First-principles data

When a neutral Al-site vacancy (V_{Al}) (site 3 of 4) in Al4As3Bi (P3m1, #156) (supercell of 32 atoms) is calculated with DFT (PBE) (remark: doubtful), the net spin moment of the cell is 0.377 μB and the largest spin moment on one atom is 0.084 μB. We ran rSCAN on In on the Si site (In_{Si}) (site 5 of 7) in ordered Sn0.125Si0.875C (P3m1, #156) (doped with 14.3% indium) (remark: doubtful) and found that its net spin moment of the cell is 0.295 μB and its largest spin moment on one atom is 0.158 μB. We ran DFT (PBEsol) on C on the N site (C_{N}) (next to 3 Al and 3 Sc) in YScAlN3 (P3m1, #156) (site fraction 1/12) and found that its net spin moment of the cell is 0.958 μB and its largest spin moment on one atom is 0.255 μB. We ran RPBE on Sr on the K site (Sr_{K}) in KAgO2 (Cmcm, #63) (doped with 12.5% strontium) (remark: doubtful: the moment doesn't fit the electron count, so bands are partly filled on this k-mesh) and found that its net spin moment of the cell is 0.687 μB and its largest spin moment on one atom is 0.127 μB. When Nb on the Ti site (Nb_{Ti}) in ordered Hf0.5Ti0.5O2 (I41md, #109) (site fraction 1/6) is calculated with DFT (PBE), the net spin moment of the cell is 1 μB and the largest spin moment on one atom is 0.233 μB. We ran DFT (PBE) on N on the O site (N_{O}) (next to 3 Na and 1 Te) in Na2TeO (P31m, #157) (doped with 16.7% nitrogen) (remark: doubtful: the moment doesn't fit the electron count, so bands are partly filled on this k-mesh) and found that its net spin moment of the cell is 1.101 μB and its largest spin moment on one atom is 0.457 μB. When Sn substituting for Ga (next to 1 Ga and 3 Se) in Ga2SeS (P-6m2) (1 in 16) is calculated with DFT (LDA) (remark: doubtful), the net spin moment of the cell is 0.002 μB and the largest spin moment on one atom is 0.000 μB. We ran r2SCAN+D3(BJ) on a neutral In vacancy in delafossite AgInO2 (R-3m) (28-atom cell) (remark: doubtful: the moment doesn't fit the electron count, so bands are partly filled on this k-mesh) and found that its net spin moment of the cell is 0.588 μB and its largest spin moment on one atom is 0.047 μB. We ran DFT (PBE) on B on the Be site (B_{Be}) in BeBr2 (P3121, #152) (site fraction 1/9) and found that its net spin moment of the cell is 1 μB and its largest spin moment on one atom is 0.394 μB. When Nb on the W site (Nb_{W}) in huebnerite MnWO4 (site fraction 1/4) is calculated with LAK, the net spin moment of the cell is 19 μB and the largest spin moment on one atom is 4.305 μB. When S substituting for N (site 1 of 8) in GeSi5N8 (Pm) (1 in 16) is calculated with PBEsol+D3(BJ), the net spin moment of the cell is 1 μB and the largest spin moment on one atom is 0.467 μB. We ran DFT (PBE) on neutral interstitial H (H_{i}) in NaSbSSe (R3m, #160) (supercell of 28 atoms) (remark: doubtful) and found that its net spin moment of the cell is 0.245 μB and its largest spin moment on one atom is 0.013 μB. When In substituting for Si (site 2 of 2) in LaSi2NbO8 (I-4m2) (1 in 6) is calculated with DFT (PBEsol) (remark: doubtful), the net spin moment of the cell is 0.332 μB and the largest spin moment on one atom is 0.082 μB. When O on the N site (O_{N}) (site 4 of 4) in Si2GeN4 (P21/m, #11) (site fraction 1/16) is calculated with DFT (r2SCAN), the net spin moment of the cell is 1 μB and the largest spin moment on one atom is 0.364 μB. When Co on the Ni site (Co_{Ni}) (next to 2 Ag and 10 Ni) in Ni7Ag (Fm-3m, #225) (doped with 3.57% cobalt) is calculated with BLYP (remark: doubtful), the net spin moment of the cell is 16.46 μB. When neutral Bi on the Te site (Bi_{Te}) (site 3 of 4) in kochkarite (PbBi4Te7) (P-3m1, #164) (supercell of 36 atoms) is calculated with DFT (LDA) (remark: doubtful), the net spin moment of the cell is 0.000 μB and the largest spin moment on one atom is 0.000 μB. We ran revTPSS on Cd on the In site (Cd_{In}) in ordered Al0.75In0.25N (P-43m, #215) (site fraction 1/4) and found that its net spin moment of the cell is 1 μB and its largest spin moment on one atom is 0.117 μB. We ran DFT (PBEsol) on a neutral Zr-site vacancy (V_{Zr}) in ferroelectric orthorhombic ZrO2 (supercell of 24 atoms) (remark: doubtful) and found that its net spin moment of the cell is 4 μB and its largest spin moment on one atom is 0.811 μB. We ran PBE+D3(BJ) on Au substituting for Mg (next to 6 Br) in Mg2Br3I (P3m1) (1 in 8) (remark: doubtful: the moment doesn't fit the electron count, so bands are partly filled on this k-mesh) and found that its net spin moment of the cell is 0.786 μB and its largest spin moment on one atom is 0.311 μB. When a neutral As-site vacancy (V_{As}) in ordered AlP0.5As0.5 (P3m1, #156) (supercell of 36 atoms) is calculated with DFT (r2SCAN), the net spin moment of the cell is 1 μB and the largest spin moment on one atom is 0.061 μB. We ran LAK on a neutral As vacancy in BaAgAs (P63/mmc) (24-atom cell) (remark: doubtful: the moment doesn't fit the electron count, so bands are partly filled on this k-mesh) and found that its net spin moment of the cell is 0.556 μB and its largest spin moment on one atom is 0.028 μB. When a neutral N vacancy (site 4 of 4) in alpha-Si3N4 (P31c) (28-atom cell) is calculated with DFT (r2SCAN), the net spin moment of the cell is 1 μB and the largest spin moment on one atom is 0.118 μB. When Al on the Si site (Al_{Si}) (6-fold site) in ordered Sn0.5Ge1.5SiN4 (R3m, #160) (site fraction 1/4) is calculated with DFT (PBE) (remark: doubtful: a missing or small moment may come from starting with too little spin, or none), the net spin moment of the cell is 0.003 μB and the largest spin moment on one atom is 0.002 μB. We ran PBE+D3(BJ) on a neutral Se-site vacancy (V_{Se}) in HfSSe (P-3m1, #164) (supercell of 24 atoms) (remark: doubtful: the moment doesn't fit the electron count, so bands are partly filled on this k-mesh) and found that its net spin moment of the cell is 0.663 μB and its largest spin moment on one atom is 0.088 μB.